Compound & Symmetry & Case & Functional & Remark & Result \\
\hline
Sb$_{2}$AsTe & P2/m, #10 & P2/m configuration, 67% heteroatomic pairs & r2SCAN meta-GGA & doubtful & density of states within about 0.4 eV of the Fermi energy 0.539 states/eV per atom; total energy with respect to the R$\bar{3}$m-ordered phase 58.95 meV per atom \\
Zr2Si & Pnma & +2.4% biaxial strain in the (001) plane, other dimensions held & DFT (PBEsol) & - & density of states within about 0.4 eV of the Fermi energy 1.007 states/eV per atom; strain energy 16.37 meV per atom; mean in-plane normal stress in the tension-positive convention 5.883 GPa \\
Gd2Mn2O7 & C2/m & - & r2SCAN meta-GGA & - & density of states within about 0.4 eV of the Fermi energy 0.210 states/eV per atom; spin polarization near the Fermi level 100 %; largest local magnetic moment (spin contribution) 6.781 μB \\
Nb5CrC3N3 & P3m1 & - & DFT (PBEsol) & - & density of states within about 0.4 eV of the Fermi energy 0.449 states/eV per atom \\
CrZr2NbN4 & I-4m2 & spins alternating (001) planes & r2SCAN meta-GGA & - & density of states within about 0.4 eV of the Fermi energy 0.327 states/eV per atom; largest local magnetic moment (spin contribution) 3.098 μB \\
intermetallic La$_{3}$Pt$_{3}$Bi$_{4}$ & I$\bar{4}$3d, #220 & under biaxial strain of +1% in the (001) plane & r2SCAN meta-GGA & - & density of states within about 0.4 eV of the Fermi energy 0.770 states/eV per atom; strain energy 1.651 meV per atom; mean in-plane normal stress in the tension-positive convention 1.000 GPa \\
Al3S4 & Fd-3m & - & OFR2 & - & density of states within about 0.4 eV of the Fermi energy 0.242 states/eV per atom; ΔE relative to C2/m -28.07 meV per atom \\
aluminum bismuth oxide (Al$_{2}$BiO$_{5}$) & C2/c, #15 & using the In$_{2}$BiO$_{5}$ cell parameters & DFT (PBEsol) & - & density of states within about 0.4 eV of the Fermi energy 0.350 states/eV per atom \\
intermetallic PtAu$_{15}$ & P$\bar{6}$m2, #187 & - & r2SCAN meta-GGA & - & density of states within about 0.4 eV of the Fermi energy 0.309 states/eV per atom \\
intermetallic BaEu$_{2}$Cu$_{6}$Al$_{3}$ & C2/m, #12 & - & HSE12s & - & density of states within about 0.4 eV of the Fermi energy 0.427 states/eV per atom; spin polarization near the Fermi level -4.86 %; largest local magnetic moment (spin contribution) 7.005 μB \\
IrGe & Pnma & - & SOGGA & - & density of states within about 0.4 eV of the Fermi energy 0.535 states/eV per atom \\
rubidium cobalt fluoride (Rb$_{2}$CoF$_{4}$) & I4/mmm, #139 & non-spin-polarized & AM05 & - & density of states within about 0.4 eV of the Fermi energy 0.919 states/eV per atom \\
ordered Zr$_{0.5}$Ti$_{0.5}$Ni$_{2}$Te$_{3}$ & Pm, #6 & - & rev-vdW-DF2 & - & density of states within about 0.4 eV of the Fermi energy 0.811 states/eV per atom \\
titanium vanadium oxide (TiVO$_{4}$) & Pmc2$_{1}$, #26 & - & DFT-LDA & - & density of states within about 0.4 eV of the Fermi energy 0.492 states/eV per atom; spin polarization near the Fermi level 59.01 %; largest local magnetic moment (spin contribution) 0.901 μB \\
niobium sulfide (NbS$_{2}$) & C2/m, #12 & - & rev-vdW-DF2 & - & density of states within about 0.4 eV of the Fermi energy 0.514 states/eV per atom \\
intermetallic Fe$_{2}$Ni$_{5}$Pd$_{5}$ & Pmm2, #25 & Pmm2 configuration, 67% heteroatomic pairs & BEEF-vdW & - & density of states within about 0.4 eV of the Fermi energy 0.975 states/eV per atom; spin polarization near the Fermi level -64.19 %; largest local magnetic moment (spin contribution) 3.131 μB \\
Mo$_{3}$PtS$_{7}$Te & Pm, #6 & - & r²SCAN+D3(BJ) & - & density of states within about 0.4 eV of the Fermi energy 0.139 states/eV per atom \\
Ta$_{2}$Nb$_{2}$SiC$_{2}$ & R3m, #160 & R3m configuration, 14% heteroatomic pairs & DFT (PBEsol) & - & density of states within about 0.4 eV of the Fermi energy 0.602 states/eV per atom; energy per atom referenced to the R3m-ordered phase with 43% unlike pairs -5.633 meV per atom \\
lanthanum iridium silicide (LaIrSi) & P2$_{1}$3, #198 & at 0.5 GPa & DFT (PBEsol) & - & density of states within about 0.4 eV of the Fermi energy 0.403 states/eV per atom \\
zirconium niobium molybdenum nitride (ZrNbMo$_{2}$N$_{4}$) & P$\bar{3}$m1, #164 & - & v2-sregTM & doubtful: the average over energy may be far from the value at the Fermi level itself, and can even change the other way & density of states within about 0.4 eV of the Fermi energy 0.502 states/eV per atom \\
Y2CoIn8 & P4/mmm & - & DFT (PBEsol) & - & density of states within about 0.4 eV of the Fermi energy 0.421 states/eV per atom; G$_{H}$ 36.10 GPa; isotropic Young's modulus in the Voigt–Reuss–Hill (VRH) scheme 92.57 GPa; elastic modulus C$_{11}$ 125.2 GPa; elastic modulus C$_{12}$ 44.33 GPa; elastic modulus C$_{13}$ 44.41 GPa \\
indium lithium oxide (InLiO) & Pmmm, #47 & at 2.5 GPa & SCAN & - & density of states within about 0.4 eV of the Fermi energy 0.148 states/eV per atom \\
SiCP$_{2}$ & P2$_{1}$, #4 & - & DFT-LDA & - & density of states within about 0.4 eV of the Fermi energy 0.258 states/eV per atom \\
scandium titanium phosphide (Sc$_{3}$TiP$_{2}$) & P6$_{3}$/mmc, #194 & at 6 GPa & LAK & - & density of states within about 0.4 eV of the Fermi energy 0.634 states/eV per atom \\
intermetallic NbFe$_{2}$Ni$_{8}$ & C2/m, #12 & - & r2SCAN meta-GGA & - & density of states within about 0.4 eV of the Fermi energy 0.830 states/eV per atom; spin polarization near the Fermi level -41.60 %; largest local magnetic moment (spin contribution) 3.151 μB \\
CrGeAl$_{2}$ & I4/mmm, #139 & - & r²SCAN-L & - & density of states within about 0.4 eV of the Fermi energy 0.487 states/eV per atom; largest local magnetic moment (spin contribution) 2.417 μB \\
scandium silver oxide (ScAg$_{2}$O$_{4}$) & I4$_{1}$/a, #88 & uniaxially strained by -1.5% along [001] & DFT-LDA & doubtful: the average over energy may be far from the value at the Fermi level itself, and can even change the other way & density of states within about 0.4 eV of the Fermi energy 0.507 states/eV per atom \\
intermetallic Ta$_{3}$Pb & I$\bar{4}$2m, #121 & - & HISS & - & density of states within about 0.4 eV of the Fermi energy 0.422 states/eV per atom \\
lutetium silver oxide (LuAg$_{7}$O$_{12}$) & Im$\bar{3}$, #204 & - & r2SCAN meta-GGA & - & density of states within about 0.4 eV of the Fermi energy 0.327 states/eV per atom \\
ordered FePd$_{6}$Zn$_{0.5}$Hg$_{0.5}$ & I4/mmm, #139 & ferromagnetic configuration & DFT (PBEsol) & - & density of states within about 0.4 eV of the Fermi energy 0.879 states/eV per atom; spin polarization near the Fermi level -15.58 %; largest local magnetic moment (spin contribution) 3.204 μB \\
Pb3MgHg2Te6 & Cmmm & - & DFT-LDA & - & density of states within about 0.4 eV of the Fermi energy 0.315 states/eV per atom \\
manganese iron cobalt arsenide (MnFeCo$_{2}$As$_{2}$) & Pmc2$_{1}$, #26 & - & r2SCAN meta-GGA & - & density of states within about 0.4 eV of the Fermi energy 0.559 states/eV per atom; spin polarization near the Fermi level -12.00 %; largest local magnetic moment (spin contribution) 3.493 μB \\